DFT results

Within harmonic transition-state theory on r²SCAN+rVV10//rev-vdW-DF2, Co(CO)₃* dissociation to Co(CO)₂* + CO* on CoSi₂(111)-Si (remark: the same calculation in rev-vdW-DF2 missed its lab check on barriers; the barrier may be far too high, as the top wasn't joined to the reactant; no saddle, as the path falls straight to the products) is found to have a log10 of the forward rate constant in s⁻¹ (200 °C) of 10.1, a log10 of the forward rate constant in s⁻¹ (300 °C) of 10.5, a log10 of the forward rate constant in s⁻¹ (400 °C) of 10.8 and a log10 of the backward rate constant in s⁻¹ (300 °C, per site at unit coverages) of -1.2. An O atom (bonded to 2 In and 2 Ga; 3.84 Å from the defect) at interstitial H (charge +1; as a hydroxyl; nearest metals Ga at 2.3 Å, Zn at 2.3 Å, Ga at 2.4 Å, Ga at 2.5 Å and In at 2.8 Å) in amorphous oxide with a metal composition of In:Ga:Zn = 1:4:1 was studied in HSE06 on r²SCAN geometries (remark: such values missed their lab check; a learned potential made the glass), where its quadrupole coupling C_Q of ¹⁷O equals 2.52 MHz. Within HSE06-D3(BJ)//r²SCAN+rVV10, the reaction Al* + 3 F* + 2 SiBr4(g) → Al vacancy + AlFBr2(g) + 2 SiFBr3(g) at a top Al atom (originally bonded to 5 F) on alpha-AlF₃(112̄0) (1.39 nm^2 surface supercell) (remark: r2SCAN+rVV10 missed its lab check on which materials etch) is found to have an overall reaction energy per atom removed of 3.37 eV. Within r²SCAN+rVV10, an O atom (bonded to C; one of 3 alike) of intact adsorbed tricarbonyl(1,3-cyclohexadiene)ruthenium on Cu(111) (clean surface) (coverage = 1.14/nm2) (remark: partly dissociated, with a bond stretched by over 18%; at best metastable, as a reacted form is lower) is found to have a bond length O-C of 1.17 Å and a height above the adsorbate-free surface's top heavy atom of 2.9 Å. A substitutional Ni impurity at the Mg site in periclase (MgO) (lowest-energy structure taken separately for each charge) was studied in DD-r²SCAN (remark: the supercell may bias an open shell's anisotropy; not checked against measurements), where its slope of the formation energy with tensile biaxial strain in the (001) plane (charge -1, Fermi level at the valence band top, minimum over orientations) equals -112 meV/%, its slope of the formation energy with tensile biaxial strain in the (001) plane (charge -1, Fermi level at the valence band top, maximum over orientations) equals -42 meV/%, its slope of the formation energy with tensile strain under uniaxial stress along [110] (charge -1, Fermi level at the valence band top, minimum over orientations) equals -53 meV/% and its slope of the formation energy with tensile strain under uniaxial stress along [110] (charge -1, Fermi level at the valence band top, maximum over orientations) equals -20 meV/%. Within PBEsol ΔSCF on r²SCAN+rVV10 geometries, a C atom (in C6H18N3Ti; bonded to 3 H and N; one of 6 alike) of the adsorbed product of the step O-H* + Ti(NMe2)4 → O-Ti(NMe2)3* + HNMe2 on 4H-SiC(0001) with each outermost Si capped by one OH (coverage = 1.02/nm2) (remark: its lab check passed, but had no case like this; an idealized termination; the product may have lower forms) is found to have a core-level C 1s binding energy (from the vacuum level of the adsorbate-free surface, calibrated to one measured line) of 290.42 eV and a core-level C 1s binding-energy shift (relative to the substrate's own line) of 2.55 eV. Si-N bond breaking by H2O, with assistance from NH₃, in the water-solvated Si(CH₃)₃-NHSiH₃ cluster model of SiCN (3 extra explicit H2O, [etchant] = 1 M, direct, adduct-free alternative to the lowest pathway found) was studied in r²SCAN-D4/SMD//B3LYP-D4 (remark: this method missed its lab check; ωB97M-V's Si-N barriers are far below those from measured etch rates), where its Gibbs energy barrier at 25 °C (largest rise from the reactants or any minimum reached first) equals 113.0 kJ/mol. Within r²SCAN with HSE06 band edges, a substitutional Pd impurity at the Zn site in zinc-blende ZnS (chemical potentials referenced to the elemental phases) (remark: not checked against measurements) is found to have a formation energy with Fermi level in mid gap of 2.77 eV and a most stable charge with Fermi level in mid gap of 0.00 e. Within DD-PBE0 on HSE06 geometries, the Ga-Pt pair (Ga_Si–Pt_Si) in c-Si (q = 0, S = 1/2, approximate Cs symmetry) is found to have a net spin on all the Ga atoms of 0.02 electrons, a net spin on all the Pt atoms of 0.20 electrons and a net spin on all the Si atoms of 0.79 electrons. The etch step (*N)3Si(NH2) + HF(g) + HF(g) → (*N)3SiF + HF(g) + NH3(g) (HF replacing NH2, with a second HF as the proton's relay) on amorphous Si3N4 with 4.3 NH2 and 4.3 NH per nm² (site with one Si atom initially bonded to four N atoms (1.73, 1.73, 1.79, 1.79 Å), 1.16 nm² surface cell) was studied in transition-state theory on ωB97M-V//r²SCAN+rVV10 (remark: r2SCAN+rVV10 missed its lab check on barriers; a higher saddle may lie on the way; its edge-sharing tetrahedra may be unusually reactive; one patch of a glass that a learned potential made; one site of one small amorphous model; the saddle covers only a later part of the step; the surface is metastable, as it has a lower form), where its log10 of the rate constant of crossing the barrier in s⁻¹ (from the adsorbed state, 25 °C) equals 0.1, its log10 of the rate constant of crossing the barrier in s⁻¹ (from the adsorbed state, 250 °C) equals 5.3 and its log10 of the rate constant of crossing the barrier in s⁻¹ (from the adsorbed state, 600 °C) equals 8.1. LiF [Fm-3m] (in tension along [110], other stresses relaxed) was studied in RPBE (remark: the same calculation in r2SCAN missed its lab check; in r2SCAN an instability sets in before the peak), where its ideal tensile strength (first peak of the true stress) equals 8.46 GPa. Within HSE06, a near-interface V_O–N defect in the a-SiO₂/β-Ga₂O₃(2̄01) stack (β-Ga₂O₃, d = 1.0 Å from interface 1) (remark: one site in one model; this method missed its lab check) is found to have an isotropic N-14 hyperfine coupling of the atom with the most spin (charge state 0) of 27.1 MHz. Within DD-PBE0 on HSE06 geometries, the Si-Si pair (Si_Hf–Si_Hf) in monoclinic HfO₂ (charge +1, spin 1/2, about C1 symmetry, nucleus: Hf with 7 O at 2.03 to 2.27 Å, 3.39 Å from the atom with the most spin) (remark: the isotropic part lacks core polarization) is found to have an isotropic ¹⁷⁷Hf hyperfine coupling a of -7.33 MHz and an axial ¹⁷⁷Hf hyperfine coupling b (A∥ = a + 2b) of 0.75 MHz. Within harmonic transition-state theory on optB88-vdW//rev-vdW-DF2, the reaction CpH* → (Cp)* + H* on Al-terminated Ni2Al3(10-11) (remark: the same calculation in rev-vdW-DF2 missed its lab check on barriers) is found to have a log10 of the forward rate constant in s⁻¹ (200 °C) of 7.1, a log10 of the forward rate constant in s⁻¹ (300 °C) of 8.2, a log10 of the forward rate constant in s⁻¹ (400 °C) of 9.0, a log10 of the backward rate constant in s⁻¹ (300 °C, per site at unit coverages) of 4.9 and a log10 of the reaction probability per collision from the gas (300 °C) of 0.0. Interstitial N next to a vacancy of La in Al2La [Fd-3m] was studied in PBEsol + defect scattering theory (remark: not checked against measurements), where its residual resistivity in the dilute limit equals 51.8 μΩ cm per at.%. the reactant complex of the gas-phase abstraction Rh(cod)Cp + Br → Rh(cyclo[CH2CH2CHCHCH2CHCHCH])Cp + HBr (doublet; cod: 1,5-cyclooctadiene) was studied in PW6B95-D3(BJ)//ωB97X-D3(BJ) (remark: not checked against measurements), where its enthalpy at 298 K relative to the separated reactants equals -113.1 kJ/mol. Within optB88-vdW//rev-vdW-DF2, Zn(C₂H₅)₂* dissociation to Zn(C₂H₅)* + C₂H₅* on Ir(111) with 3.1 acac/nm² preadsorbed (1.61 nm² cell, acac: acetylacetonate) (remark: the same calculation in rev-vdW-DF2 missed its lab check on clean surfaces' barriers; it may split as it lands; the layer has a lower arrangement that the search missed; the layer rearranges into a higher form than its reference, and a lower one may exist; the search may have missed a lower arrangement of the layer; getting through the layer probably has a higher barrier) is found to have an activation barrier from the adsorbed reactant of 0.63 eV. the reaction HCOOH* → HCOO* + H* on Ru(0001) precovered with 5.9 Cl per nm² (1.02 nm² cell) was studied in rev-vdW-DF2 (remark: this method missed its lab check on clean surfaces' barriers; any barrier to entering the layer is left out), where its energy of the transition state relative to the gas-phase reactant equals -0.46 eV. the reaction Si(CH₃)(NH₂)₂-NHSiH₃ + HO₂⁻ (aq, Si-N cleavage, anion O-O bond kept, SiCN cluster model) (3 additional explicit water molecules, 1 M etchant, associative mechanism) was studied in ωB97M-V/C-PCM//B3LYP-D4 (remark: this method missed its lab check), where its Gibbs energy of the reactant complex relative to the separated reactants (25 °C) equals 19.3 kJ/mol, its Gibbs energy of the first transition state relative to the separated reactants (Si-O forms, 25 °C) equals 45.7 kJ/mol, its Gibbs energy of the first intermediate relative to the separated reactants (adduct, 25 °C) equals 40.0 kJ/mol, its Gibbs energy of the second transition state relative to the separated reactants (H transfer, 25 °C) equals 72.3 kJ/mol, its Gibbs energy of the second intermediate relative to the separated reactants (adduct, 25 °C) equals 69.3 kJ/mol and its Gibbs energy of the product complex relative to the separated reactants (25 °C) equals -11.0 kJ/mol. Within r²SCAN+rVV10, a Ni interstitial in As₂Se₃ [C2/m] is found to have a distance from the Ni atom to its nearest neighbour, As (charge +2) of 2.42 Å. Within HISS, interstitial H near the interface of pseudomorphic Ge on Si(001) (0.0 Å into the Si from interface 1, bonded to 1 Ge + 1 Si at charge +1, bonded to 1 Si at charge -1) (remark: one site in one model; the same calculation in HSE06 missed its lab check) is found to have an effective correlation energy U (charge 0) of -0.45 eV. An O atom (bonded to 2 Ga and 1 Zn at 1.82 to 1.98 Å) in amorphous oxide of Ga and Zn in the atomic ratio 2:1 (quenched sample no. 6, free of defects) was studied in LAK on r²SCAN geometries (remark: such values missed their lab check; a learned potential made the glass), where its quadrupole coupling C_Q of ¹⁷O equals 5.33 MHz. Within LAK on r²SCAN geometries, an O atom (neighbours Zn at 1.95 Å (which has 4 O), In at 2.07 Å (5 O), In at 2.14 Å (6 O), In at 2.25 Å (5 O); 2.55 Å from the defect) at an O vacancy (charge 0; the missing O was bonded to 3 In and 1 Zn; nearest metals Zn at 1.6 Å, In at 2.0 Å, In at 2.0 Å, In at 2.9 Å and In at 3.1 Å) in amorphous oxide of In and Zn in the atomic ratio 1:1 (remark: such values missed their lab check; a learned potential made the glass; the sign means little, as η is near 1) is found to have a quadrupole coupling C_Q of ¹⁷O of 1.44 MHz and a field-gradient asymmetry η of 0.99. hydrolytic cleavage of the silicon–oxygen bond of the SiO₂ model compound SiF₃-OSi(OH)₃ by H2O in an aqueous medium (4 additional explicit water molecules, pure water, associative mechanism) was studied in PBE0-D3(BJ)/SMD//B3LYP-D4 (remark: this method missed its lab check), where its Gibbs energy barrier at 25 °C (largest rise from the reactants or any minimum reached first) equals 39.7 kJ/mol and its log10 of the Eyring rate per bond in s⁻¹ (25 °C, in pure water) equals 5.8.